Simulation summary

1. YAl₃N₄ (space group Cm, monoclinic), Cd dopant on an Y site (CdY), an ordered alloy: DD-RSH-CAM (remark: this method missed its lab check on levels) zero-phonon line for electron capture in charge state 0 2.83 eV, reorganization energy for electron capture by the q = 0 defect 0.64 eV, ⟨ħω⟩ (e⁻ capture, initial q = 0) 68 meV, lower-bound Huang-Rhys factor for capture of an electron by the defect with charge 0 9.4, classical barrier for electron capture by multiphonon emission at a center of charge 0 1.86 eV, photoluminescence peak energy for radiative recombination of a conduction-band electron with the defect in charge state 0 2.19 eV
2. reconstructed amorphous Si₃N₄ with NH₂ and NH, plus 5.2 HF per nm², recoil ejection of SiF(NH2)2 from the surface, kick along the outward normal to the group SiF(NH2)2 as a whole, which has 1 Si-N bond to the surface and whose Si lies 1.87 Å below the highest atom, 1.16 nm² cell at 0 K: r2SCAN meta-GGA (remark: a learned potential made the glass; on a coarse k-mesh that may miss the band edges) calculated electronic band gap of the surface slab before the recoil impulse 4.46 eV
3. H-covered Ge(111), reaction Ge2H6(g) + H* → GeH3* + GeH4(g) (exchange with a surface group; the molecule's Ge atom gives one of its own H atoms to the leaving group, and takes the surface's) at a surface Ge atom, 1.25 nm² cell: transition-state theory on r²SCAN+rVV10 (remark: not checked against measurements) log10 of the gas-surface reaction rate in s⁻¹ per free site at a reactant gas pressure of 1 Torr and 300 °C -8.4, log10 of the gas-surface reaction rate in s⁻¹ per free site at a reactant gas pressure of 1 Torr and 400 °C -6.7, log10 of the gas-surface reaction rate in s⁻¹ per free site at a reactant gas pressure of 1 Torr and 500 °C -5.4, log10(k/s⁻¹) from the adsorbed state at 300 °C 0.5, log10(k/s⁻¹) from the adsorbed state at 400 °C 2.4
4. adsorbate-free Cu (100) facet, N atom (in H3N2; bonded to H and N, and to 2 Cu of the surface) of the adsorbed product of the step N2H4 → NHNH2* + H* (N2H4 dissociates at a bond to H), coverage 0.99 per nm²: PBEsol ΔSCF on r²SCAN+rVV10 geometries (remark: the product may have lower forms) N 1s binding energy (referenced to the Fermi level, calibrated to one measured line) 398.86 eV
5. wurtzite AlN, Tc dopant on an Al site (TcAl), charge -1, spin 5/2, about C3v symmetry, nucleus: Al with 4 N at 1.84 to 1.91 Å, 3.12 Å from the atom with the most spin, mean of 6 alike: PBEsol on HSE06 geometries (remark: the isotropic part lacks core polarization) ²⁷Al Fermi contact coupling A_iso 4.82 MHz, ²⁷Al anisotropic hyperfine constant b (A∥ = a + 2b) 0.47 MHz
6. monoclinic ZrO₂, As dopant on a Zr site (AsZr), charge -1, no free-carrier scattering, 1e20 defects/cm³: HSE06 (partly with r²SCAN force constants) + T-matrix and Boltzmann transport (remark: the same calculation in r2SCAN missed its lab check on dopants that give free carriers; the defect's scattering is probably a little low; the host's anharmonic force constants fit less well than usual) mean phonon-defect scattering rate at 8 THz (force-constant perturbation only) 120 ns⁻¹
7. transition state of the gas-phase reaction MoH2Cp2 + Si(CH3)(OSiH3)3 → MoH2(CH3)Cp + Si(OSiH3)3(cyclo[CHCHCHCHCH]), singlet path, step 1 of 2; second reactant: a molecular model of a methyl; surface modeled: a low-k organosilicate: ωB97X-D3(BJ) imag. freq. (abs. value) 173 cm^-1, r(Mo–Si) for the extra bond linking the two reactants 2.74 Å, Mayer bond order (MBO) of the additional Mo–Si bond linking the reactants 0.44, r(H–Si) for the extra bond linking the two reactants 1.69 Å, Mayer bond order (MBO) of the additional H–Si bond linking the reactants 0.38, sum of Hirshfeld atomic charges Σq over the fragment from reactant 1 0.22 e
8. gaseous Mg4(OiPr)4(Me)4, from the crystal with space group P2/c, 2 formula units per primitive cell: rev-vdW-DF2 μ 0.01 D, lowest normal-mode frequency (harmonic) 44 cm^-1, mean bond length ⟨d(Mg–C)⟩ 2.104 Å, mean bond length ⟨d(Mg–O)⟩ 2.065 Å, mean bridged magnesium–magnesium distance 3.037 Å
9. bare anatase TiO2(101), ordered monolayer of the thiol C6HF5S (R-SH → RS* + H*, R = pentafluorophenyl, H* on a surface anion), 3.45 molecules per nm², 2 per cell: rev-vdW-DF2 (remark: this kind of calculation missed its lab check; such tilts were far too large) avg. tail tilt vs. surface normal 46.5 °
10. MoC (space group P-6m2), (10-10) surface, WC-type structure, 17.7 Å slab, with a stepped cut in a cell of 5.64 × 5.82 Å, on one of the slab's two faces, for the Mo atom 0.68 Å below the outermost atom: r2SCAN meta-GGA Bader effective charge Q 1.19 e, nearest Mo–C separation 2.087 Å
11. reaction Ir(MeCp)(cod)* → Ir(cod)* + (MeCp)* on Ir(111) precovered with 5.0 O per nm², 1.61 nm² cell, cod: 1,5-cyclooctadiene: rev-vdW-DF2 (remark: this method missed its lab check on clean surfaces' barriers; the barrier may be too high, as the path starts above the reactants' lowest state; the saddle is mainly another motion than the bond's breaking) activation barrier relative to the adsorbed reactant 1.15 eV
12. Ga₂O₃ in the amorphous phase, O atom (bonded to 4 Ga; 2.77 Å from the defect) at interstitial H (charge -1; as H on metal; nearest metals Ga at 1.6 Å, Ga at 2.8 Å, Ga at 2.9 Å, Ga at 3.0 Å and Ga at 3.2 Å): r2SCAN meta-GGA (remark: not checked against measurements; a learned potential made the glass; usually not the lowest form at this charge; without the cell's charged background, about 0.2 eV higher per unit of positive charge; with the core hole its sign may differ) O 1s BE shift (initial state only) vs. mean O BE of the defect-free film -0.17 eV, initial-state O 1s core-level binding energy shift relative to the same atom in the defect-free structure -0.48 eV
13. cubic Y2O3 (space group Ia-3), Hf on Y's site next to interstitial H, charge -1, C1 symmetry, local vibrational mode: the 3rd highest of 3: PBEsol at r²SCAN's lattice harmonic vibrational frequency 920 cm^-1
14. bare Pt(111), ordered monolayer of the carboxylic acid C13H10O2 (R-COOH → RCOO* + ½ H2, R = biphenyl-4-yl), 5 molecules per nm², 2 per cell: rev-vdW-DF2 (remark: this kind of calculation missed its lab check; such tilts were far too large) avg. tail tilt vs. surface normal 6.5 °
15. hydroxylated hexagonal La₂O₃(0001) (10.0 OH/nm²), adsorbed product of the step O-AlMe2* + H2O → O-AlMe(OH)* + CH4 (earlier: AlMe3 monomer binds at O-H and loses Me as CH4), coverage 0.83 per nm²: r²SCAN on r²SCAN+rVV10 geometries (remark: one of several forms of this termination; the surface is metastable, as it has a lower form; the product may have lower forms) change in the vacuum energy level from the adsorbate-free to the adsorbate-covered surface 0.35 eV
16. near-interface Si DB (back bonds to 2 Si + 1 O) in HfO₂/SiO₂/Si(001) model 2, 0.5 Å into the Si from interface 4, the lower (001) face of Si against SiO2, total charge -1, reaction: Si-H → H in one of that atom's back bonds: r2SCAN meta-GGA (remark: one path at one site in one model; a carrier stays in the bands, so the reacting atoms have another charge; the same calculation in HSE06 missed its lab check) forward barrier height 1.96 eV, ETS − EFS 0.10 eV, ΔE = E_final − E_initial 1.86 eV
17. Pd₂Al₃ (space group P3̄m1, trigonal), D513 structure, in tension along [2-1-10], other stresses relaxed: r2SCAN meta-GGA interatomic distance of the most elongated Pd-Al neighbor pair at 0% strain in tension 2.565 Å, interatomic distance of the most elongated Pd-Al neighbor pair at 1% strain in tension 2.579 Å, interatomic distance of the most elongated Pd-Al neighbor pair at 2.5% strain in tension 2.601 Å, interatomic distance of the most elongated Pd-Al neighbor pair at 5% strain in tension 2.641 Å, interatomic distance of the most elongated Pd-Al neighbor pair at 7.5% strain in tension 2.681 Å, interatomic distance of the most elongated Pd-Al neighbor pair at 10% strain in tension 2.723 Å
18. polar orthorhombic (Pca21) Hf0.5Zr0.5O2 with Si on 6.25% of the cation sites and uncompensated vacancies on 1.56% of the O sites, stress-free, one quasi-random Hf15Zr15Si2O63 cell, uniform polarization reversal through the tetragonal structure: r²SCAN+rVV10 (remark: the tetragonal structure is distorted) transition-state volume per cation 33.48 Å3, calculated bandgap energy (at the transition state) 1.47 eV
19. MgAl₂O₄ spinel, P at an interstitial site (Pᵢ): r2SCAN meta-GGA (remark: the spin is unsure; a lower state may be missing; this charge state isn't settled) P local moment for q = 0 (PAW sphere) 0.34 Bohr magnetons
20. Hf₀.₅Zr₀.₅O₂ (polar orthorhombic, No. 29) doped with Mg and Ta on 6.25% and 12.5% of the cation sites respectively, stress-free, one quasi-random Hf13Zr13Ta4Mg2O64 cell, single domain, axis 1 the long one and 3 along the polarization as counted from fluorite: DFT-LDA (remark: not checked against measurements) elastic stiffness C44 86 GPa, elastic stiffness C55 90 GPa, elastic stiffness C66 128 GPa
21. solid PbF₂ (space group Fm-3m), etch reaction PbF2(s) + 2 H(Me2amd)(g) → Pb(Me2amd)2(g) + 2 HF(g) (Me2amd = N,N'-dimethylacetamidinate): RPBE//r²SCAN+rVV10 (remark: only r2SCAN+rVV10 has a lab check's verdict) energy change of the overall reaction per etched atom 2.38 eV
22. the gas-phase dissociation AsMe2(OSiMe3)⁺ → AsMe2 + OSiMe3⁺ (rearranged): ωB97M-V//ωB97X-D3(BJ) (remark: not checked against measurements) dissociation energy (T = 0 K) 1.72 eV
23. HfZrO₄ (space group Pc, monoclinic), Al dopant on a Zr site (AlZr), net spin 2 μB at charge +1 and 1 μB at charge 0: DD-r²SCAN (remark: the same atoms are lower as another defect; from an extrapolated curve; such values missed their lab check) reorganisation energy λ for q = +1, starting at the q = 0 equilibrium geometry 1.21 eV, electron–phonon coupling strength (Huang–Rhys factor) in charge state +1, from the geometry of charge state 0 37
24. TiAl (space group P4/mmm, tetragonal), Cl bound to the Al vacancy, Cl next to 4 Ti and 4 Al: r2SCAN meta-GGA (remark: run without spin, though r2SCAN would give the crystal moments; rough, from a coarse k-mesh) relaxation volume 6.8 Å3